Computed values

Within r2SCAN meta-GGA, ZnSe (P6_3/mmc, hexagonal) (remark: doubtful) is found to have a DOS near E_F (about ±0.2 eV) of 0.034 states/eV per atom.

Within r²SCAN+rVV10, BiLi2PO6 (P4/m, tetragonal) (at p = 6 GPa) is found to have a DOS near E_F (about ±0.2 eV) of 0.319 states/eV per atom.

Within GGA-PBEsol, Zn2SrGe2 (I4/mmm, tetragonal) ([100] axis strained uniaxially by -2%) is found to have a DOS near E_F (about ±0.2 eV) of 0.255 states/eV per atom, a strain-induced change in total energy of 2.307 meV/atom and a stress along the uniaxial loading direction (positive for tension) of -1.936 GPa.

ZnAc2Ge (Fm-3m, cubic) (in the Ac2ZnSn lattice) was studied in LAK, where its DOS near E_F (about ±0.2 eV) equals 0.787 states/eV per atom and its ⟨v_F⟩ equals 4.526 10⁵ m/s.

A sheet of Mo2VS4Se2 was studied in r2SCAN meta-GGA, where its DOS near E_F (about ±0.2 eV) equals 0.451 states/eV per atom.

Within PW91, Al4CuAu (I422, tetragonal) is found to have a DOS near E_F (about ±0.2 eV) of 0.335 states/eV per atom.

Ni3Fe3Si2 (Pmmm, orthorhombic) (+2% equibiaxial strain in (100), other strain components zero) was studied in GGA-PBE, where its DOS near E_F (about ±0.2 eV) equals 0.682 states/eV per atom, its near-E_F spin polarization equals -46.56 %, its largest local spin magnetic moment μ_spin equals 2.236 μ_B, its strain-induced change in total energy equals 10.78 meV/atom and its average in-plane stress (σ_xx + σ_yy)/2 (tensile > 0) equals 7.689 GPa.

Within DFT-LDA, antiperovskite Fe3MnN is found to have a DOS near E_F (about ±0.2 eV) of 1.085 states/eV per atom, a near-E_F spin polarization of -12.36 % and a largest local spin magnetic moment μ_spin of 3.715 μ_B.

NbPF (Cmmm, orthorhombic) was studied in GGA-PBE, where its DOS near E_F (about ±0.2 eV) equals 0.449 states/eV per atom.

Within SCAN, MoTiN2 (P4/mmm, tetragonal) is found to have a DOS near E_F (about ±0.2 eV) of 0.549 states/eV per atom and a ⟨v_F⟩ of 5.490 10⁵ m/s.

PdRh (P4/mmm, tetragonal) was studied in GGA-PBEsol, where its DOS near E_F (about ±0.2 eV) equals 1.767 states/eV per atom and its ⟨v_F⟩ equals 3.593 10⁵ m/s.

MoVS2Se2 (P-6m2, hexagonal) was studied in GGA-PBE, where its DOS near E_F (about ±0.2 eV) equals 0.191 states/eV per atom, its near-E_F spin polarization equals -9.14 % and its largest local spin magnetic moment μ_spin equals 1.062 μ_B.

Al (at p = 9 GPa) was studied in GGA-PBE, where its DOS near E_F (about ±0.2 eV) equals 0.358 states/eV per atom and its ⟨v_F⟩ equals 14.65 10⁵ m/s.

Within DFT-LDA, GaAgSSe (Pm, monoclinic) is found to have a DOS near E_F (about ±0.2 eV) of 0.356 states/eV per atom.

Within revTPSS, Ti4CN3 (Cmmm, orthorhombic) is found to have a DOS near E_F (about ±0.2 eV) of 0.359 states/eV per atom.

Within SCAN, CoFeSi4 (R-3m, rhombohedral) (uniaxial [1-100] strain of +2.4%, laterally clamped) is found to have a DOS near E_F (about ±0.2 eV) of 0.576 states/eV per atom.

Ta3Hf3C4 (P-3m1, trigonal) (at p = 5 GPa) was studied in GGA-PBE, where its DOS near E_F (about ±0.2 eV) equals 0.437 states/eV per atom.

Pd (Fm-3m) was studied in GGA-PBEsol, where its DOS near E_F (about ±0.2 eV) equals 2.233 states/eV per atom, its ⟨v_F⟩ equals 2.965 10⁵ m/s, its G_H equals 52.71 GPa, its Hill-averaged Young's modulus equals 145.7 GPa, its single-crystal elastic constant C11 equals 245.2 GPa and its single-crystal elastic constant C12 equals 185.5 GPa. In experiments on it, the shear modulus is 50 GPa, the Young's modulus is 121 GPa (fcc, 293 K, dynamic), the C11 is 234.1 GPa (0 K, adiabatic) and the C12 is 175.2 GPa (280 K).

ZrPt2CoSi4 (Pm) was studied in LAK, where its DOS near E_F (about ±0.2 eV) equals 0.307 states/eV per atom.

Within r²SCAN+rVV10, Sn2PdAu (P-3m1, trigonal) (in the AuInSn2 lattice) is found to have a DOS near E_F (about ±0.2 eV) of 0.423 states/eV per atom and a ⟨v_F⟩ of 8.602 10⁵ m/s.

Within GGA-PBE, PtVHfSe6 (P3m1, trigonal) is found to have a DOS near E_F (about ±0.2 eV) of 0.321 states/eV per atom, a near-E_F spin polarization of 65.82 % and a largest local spin magnetic moment μ_spin of 1.766 μ_B.

WTaS2Se2 (P-6m2, hexagonal) was studied in r2SCAN meta-GGA, where its DOS near E_F (about ±0.2 eV) equals 0.417 states/eV per atom.

Within vdW-DF-cx, Ru3Ir (Cmmm, orthorhombic) (at p = 4 GPa) is found to have a DOS near E_F (about ±0.2 eV) of 1.541 states/eV per atom, a ⟨v_F⟩ of 4.054 10⁵ m/s, a near-E_F spin polarization of -5.09 % and a largest local spin magnetic moment μ_spin of 0.587 μ_B.

Within GGA-PBEsol, ErPt5 (P6/mmm) (-0.8% uniaxial strain along [11-20]) is found to have a DOS near E_F (about ±0.2 eV) of 1.407 states/eV per atom, a near-E_F spin polarization of -52.96 %, a largest local spin magnetic moment μ_spin of 2.537 μ_B, a strain-induced change in total energy of 0.830 meV/atom and a stress along the uniaxial loading direction (positive for tension) of -1.920 GPa.

Within GGA-PBEsol, Zn2SrSb2 (P-3m1, trigonal) (remark: doubtful) is found to have a DOS near E_F (about ±0.2 eV) of 0.030 states/eV per atom.

Within r2SCAN meta-GGA, Nb4HfN5 (I4/mmm, tetragonal) (at p = 3 GPa) is found to have a DOS near E_F (about ±0.2 eV) of 0.346 states/eV per atom.

SnMnCu2 (Cmcm, orthorhombic) (-2.25% equibiaxial strain in (100), other strain components zero) was studied in GGA-PBEsol, where its DOS near E_F (about ±0.2 eV) equals 0.500 states/eV per atom, its near-E_F spin polarization equals -18.95 %, its largest local spin magnetic moment μ_spin equals 3.006 μ_B, its strain-induced change in total energy equals 14.31 meV/atom and its average in-plane stress (σ_xx + σ_yy)/2 (tensile > 0) equals -7.305 GPa. In experiments on unstrained SnMnCu2 (Heusler, Fm-3m), the ordered moment is 4.1 μB (for Mn).

Within RPBE, ZrWS2 (Pmm2) (-1% uniaxial strain along [010]) is found to have a DOS near E_F (about ±0.2 eV) of 0.531 states/eV per atom and a ⟨v_F⟩ of 4.665 10⁵ m/s.

Within GGA-PBE, PtCu (P4/mmm, tetragonal) is found to have a DOS near E_F (about ±0.2 eV) of 0.917 states/eV per atom.

Within LAK, FeNi (P-6m2, hexagonal) is found to have a DOS near E_F (about ±0.2 eV) of 0.936 states/eV per atom, a ⟨v_F⟩ of 3.196 10⁵ m/s, a near-E_F spin polarization of -73.91 % and a largest local spin magnetic moment μ_spin of 2.949 μ_B. Measurements on Fe0.5Ni0.5 (alloy, Fm-3m) find an ordered moment of 2.54 μB (single crystal, for Fe, 300 K, disordered, neutron scattering).

CaTiPd4P4 (C2/m) was studied in GGA-PBE, where its DOS near E_F (about ±0.2 eV) equals 0.514 states/eV per atom.

Nb3ZrSi4 (Pmm2, orthorhombic) was studied in MS2, where its DOS near E_F (about ±0.2 eV) equals 0.492 states/eV per atom.